DFT results

InGe2SbTe6 in R3; r2SCAN+rVV10; density 5.93 g/cc; energy relative to competing phases -3 meV/atom; atomisation energy per atom 3.05 eV/atom
CaPtRh2O6 in Cmmm; r2SCAN; density 7.71 g/cc; energy relative to competing phases -3 meV/atom; atomisation energy per atom 4.96 eV/atom; electronic DOS g(E_F) 0.29 per eV per atom
TmCrS3 in P6322, transition: Néel; r2SCAN fit to orders, Monte Carlo; T_N from exchange constants fitted to spin-configuration energies 70 K
YAg3S3 in R-3; r2SCAN with the gap of HSE06, with independent particles; extinction coefficient k of the film at 193 nm 1.62; real part of the film's complex refractive index at 193 nm 2.28
CaMgMn2O4 in Pmn21; r2SCAN, with HSE06's ε∞; largest g_33 over all crystal orientations 228.9 mV m/N; maximum electromechanical coupling coefficient k_t² 16.2 %; max. thickness-shear k² 32.2 %; maximum energy harvesting figure of merit e31,f²/ε 31.8 GPa
Zr2NbSe in P4/nmm, spin-orbit: if heavy; r2SCAN with the coupling to phonons; γ (r2SCAN, with SOC correction if any) 13.51 mJ/(mol K²)
Li7I8 in C2/m; r2SCAN, of the electrons alone, at long wavelengths; birefringence δ 0.190; refraction index 2.001
B8 barium monoxide, carriers: electrons; a thermal average over PBEsol's bands (fitted to HSE06's); electron conductivity mass m*_c from the HSE06 band structure 0.579 m_0
V3SiN in Cmcm; r2SCAN; formation energy from the elements -0.90 eV/atom
Sr3Ca2Hf4O13 in Cmc21; HSE06; calculated lowest direct bandgap 5.98 eV; density 6.97 g/cc; energy relative to competing phases 10 meV/atom
Mg2ZnGa in I4/mcm; r2SCAN; photon-energy span of the hyperbolic band 0.00 eV; C*_ab 2; CIE 1976 lightness (L*) 93; redness (a*) 0.00; b* value 2; minimum plasma energy over polarizations 5.60 eV
HoIr3O6 in C2/m, temperature: 300; HSE06; largest principal value of the lattice thermal conductivity tensor at room temperature (HSE06, phonon BTE) 35.93 W/(m·K); average isotopically pure lattice thermal conductivity at room temperature (BTE, HSE06) 23.31 W/(m·K); four-phonon scattering fraction for heat-carrying phonons at room temperature (BTE, HSE06) 5.5 %; phonon mean free path at 50% cumulative lattice thermal conductivity at room temperature (BTE, HSE06) 41.5 nm; κ_L along a at room temperature (HSE06, BTE) 35.93 W/(m·K); HSE06-BTE κ_l ∥ b at room temperature 26.97 W/(m·K)